Computed values

| formula | space group | case | theory | remark | result |
|---|---|---|---|---|---|
| elementary step RuCl₂(CO)₃(ads) + H(ads) → RuCl(CO)₃(ads) + HCl(ads) on CsCl-type RuSi(110) with Ru/Si termination | - | - | r2SCAN+rVV10//rev-vdW-DF2 | this method puts whole depositions too far uphill | reaction energy with each species adsorbed separately 0.58 eV |
| a 6-atom Sn cluster on bare tetragonal W2N(001), of the β-Mo2N type | - | lowest form found, unreacted with the surface | GGA-PBEsol | the same calculation in r2SCAN+rVV10 missed its lab check; the surface is metastable, as it has a lower form | energy gain per atom on clustering of isolated adatoms (positive if clustering is favorable) -0.39 eV; detachment energy of one atom to an isolated adatom -1.02 eV; dissociation energy into adsorbed 4-atom and 2-atom clusters -0.17 eV; dissociation energy into adsorbed 3-atom and 3-atom clusters -0.36 eV |
| C-doped Si₃Ge (P-4m2, 2.08% of Si sites substituted, 7.5×10²⁰ cm⁻³) | - | ordered alloy, periodic array of neutral dopants, site beside 4 Si, at the undoped r2SCAN lattice, site symmetry -42m, no spin-orbit coupling | r2SCAN meta-GGA | not checked against measurements; another form is close in energy, and other methods may prefer it | energy of the conduction valley at 0.33 of the way from Γ to Z relative to the band edge (undoped host) 0.189 eV; change on doping in the energy of the conduction valley at 0.33 of the way from Γ to Z relative to the band edge 0.030 eV |
| diamond cubic Si | Fd-3m | Bi on Si's site next to S on Si's site, charge +1, atom: S with 3 Si at 2.30 Å, part of the defect | r2SCAN ΔSCF | such values missed their lab check, which had only other elements; one k-point can split like atoms by about 0.3 eV | initial-state contribution to the S 2p core-level shift relative to substitutional S on the Si site in charge state 0 -0.10 eV |